{"compound": "SrCaSn2O6", "space_group": "Pmc21", "system": "(211) surface", "method": "r²SCAN", "E_surf [J/m²]": 1.4}